Simulation summary

HSEsol+SOC gives Sc6Sn2SiTe3 in C2/m a DOS within ~0.4 eV of EF of 0.173 states/eV per atom.

PBEsol gives ScTi in P-3m1 (2 + 2 superlattice) a DOS within ~0.4 eV of EF of 1.444 states/eV per atom, a spin polarization near EF of -1.35 %, a VRH shear modulus G of 35.32 GPa, a Young's modulus (Voigt–Reuss–Hill average) of 92.12 GPa, a maximum local spin moment of 0.105 Bohr magnetons and a directionally averaged bare plasma frequency of 3.231 eV.

PBEsol predicts that Rh3AsP in #24 has a DOS within ~0.4 eV of EF of 0.536 states/eV per atom and a maximum phonon frequency at Γ (simulation cell) of 418.8 cm^-1.

r2SCAN gives WMo2Cr in #99 a DOS within ~0.4 eV of EF of 0.565 states/eV per atom.

PBEsol+SOC gives AlPt in #51 a DOS within ~0.4 eV of EF of 0.325 states/eV per atom.

r2SCAN gives WNb in #11 a DOS within ~0.4 eV of EF of 0.712 states/eV per atom and a maximum phonon frequency at Γ (simulation cell) of 266.5 cm^-1.

PBEsol predicts that Ti2AgAu5 in #65 has a DOS within ~0.4 eV of EF of 0.699 states/eV per atom, a VRH shear modulus G of 43.05 GPa, a Young's modulus (Voigt–Reuss–Hill average) of 119.0 GPa, a maximum phonon frequency at Γ (simulation cell) of 201.5 cm^-1, a Poisson's ratio (Voigt–Reuss–Hill average) of 0.382 and a polycrystalline longitudinal sound velocity of 3.887 km/s.

optB86b-vdW gives YAgZn in #187 (on the lattice of YAgAl) a DOS within ~0.4 eV of EF of 0.759 states/eV per atom.

PBEsol+SOC predicts that Fe2AgAl3 in #123 has a DOS within ~0.4 eV of EF of 0.796 states/eV per atom, a maximum local spin moment of 0.408 Bohr magnetons and a magnitude of the largest atomic orbital magnetic moment of 0.023 Bohr magnetons.

HSE03 gives La2SbS in #12 a DOS within ~0.4 eV of EF of 0.366 states/eV per atom.

HSE06 gives Ti3V3C2N4 in #156 a DOS within ~0.4 eV of EF of 0.317 states/eV per atom.

r2SCAN+rVV10 gives In2BiO2 in Fmmm a DOS within ~0.4 eV of EF of 0.276 states/eV per atom.

PBEsol gives Lu2ZnIn in #139 a DOS within ~0.4 eV of EF of 0.625 states/eV per atom and a maximum phonon frequency at Γ (simulation cell) of 165.2 cm^-1.

PBEsol gives IrCo2Al2Ga in I4/mmm a DOS within ~0.4 eV of EF of 0.421 states/eV per atom, a spin polarization near EF of 10.35 %, a VRH shear modulus G of 108.0 GPa, a Young's modulus (Voigt–Reuss–Hill average) of 276.7 GPa, a maximum phonon frequency at Γ (simulation cell) of 382.7 cm^-1 and a maximum local spin moment of 0.199 Bohr magnetons.

r2SCAN+D3(BJ) gives Nb3WS8 in #12 a DOS within ~0.4 eV of EF of 0.499 states/eV per atom.

rev-vdW-DF2 gives Au2Ge2BiSb in Pm a DOS within ~0.4 eV of EF of 0.477 states/eV per atom.

LDA gives MnFeCo2Ni6 in #6 a DOS within ~0.4 eV of EF of 1.419 states/eV per atom, a spin polarization near EF of -33.37 % and a maximum local spin moment of 2.214 Bohr magnetons.

PBEsol predicts that Ca6AgAuIn4 in #139 has a DOS within ~0.4 eV of EF of 0.522 states/eV per atom, a maximum phonon frequency at Γ (simulation cell) of 196.6 cm^-1 and a mixing energy relative to Ca3AgIn2 and Ca3AuIn2 in the P4/mmm structure of 0.229 meV/atom.

revTPSS predicts that ZrAl3 in R-3m has a DOS within ~0.4 eV of EF of 0.419 states/eV per atom.

HSE06 gives HfTi4VN6 in #123 a DOS within ~0.4 eV of EF of 0.385 states/eV per atom.

r2SCAN gives Y2ZrC2N in #12 a DOS within ~0.4 eV of EF of 0.409 states/eV per atom, a maximum phonon frequency at Γ (simulation cell) of 586.2 cm^-1 and a mixing energy relative to Y2ZrN3 and Y2ZrC3 in the P-3m1 structure of -5.187 meV/atom.

PBEsol predicts that AgPS in #62 has a DOS within ~0.4 eV of EF of 0.072 states/eV per atom, a VRH shear modulus G of 21.00 GPa, a Young's modulus (Voigt–Reuss–Hill average) of 57.00 GPa, a Poisson's ratio (Voigt–Reuss–Hill average) of 0.357, a polycrystalline longitudinal sound velocity of 4.480 km/s and an aggregate shear-wave velocity VS of 2.111 km/s.

r2SCAN gives NbMo5W2 in #115 a DOS within ~0.4 eV of EF of 0.601 states/eV per atom and a maximum phonon frequency at Γ (simulation cell) of 302.8 cm^-1.

vdW-DF-cx gives L12 TiPt3 in #221 a DOS within ~0.4 eV of EF of 0.783 states/eV per atom.

PBEsol predicts that SrNiRuSiGe in #20 has a DOS within ~0.4 eV of EF of 0.447 states/eV per atom, a VRH shear modulus G of 63.18 GPa, a Young's modulus (Voigt–Reuss–Hill average) of 154.3 GPa, a maximum phonon frequency at Γ (simulation cell) of 412.4 cm^-1, a mixing energy relative to SrNiRuGe2 and SrNiRuSi2 in the I-4m2 structure of -3.610 meV/atom and a Poisson's ratio (Voigt–Reuss–Hill average) of 0.222.

HSE06 gives Y3ZnAlIn in #139 a DOS within ~0.4 eV of EF of 0.423 states/eV per atom, a VRH shear modulus G of 41.36 GPa, a Young's modulus (Voigt–Reuss–Hill average) of 102.2 GPa, a maximum phonon frequency at Γ (simulation cell) of 235.0 cm^-1, a mixing energy relative to Y3ZnAl2 and Y3ZnIn2 in the P4/mmm structure of 11.18 meV/atom and a Poisson's ratio (Voigt–Reuss–Hill average) of 0.235.

PBEsol gives Ra2PdO3 in #71 a DOS within ~0.4 eV of EF of 0.223 states/eV per atom.

SG4 gives CoNi2Cu3Zn3Al3 in Cmm2 a DOS within ~0.4 eV of EF of 0.443 states/eV per atom.

PBEsol+D3 gives Ga4Al2N4SbP in #8 a DOS within ~0.4 eV of EF of 0.103 states/eV per atom.

optB88-vdW predicts that Hf5Zr3S4 in Cm has a DOS within ~0.4 eV of EF of 0.376 states/eV per atom.

PBEsol predicts that Y3InZn2 in #123 has a DOS within ~0.4 eV of EF of 0.775 states/eV per atom and a maximum phonon frequency at Γ (simulation cell) of 182.1 cm^-1.

sX-LDA predicts that TiMoHfC3 in #156 has a DOS within ~0.4 eV of EF of 0.301 states/eV per atom.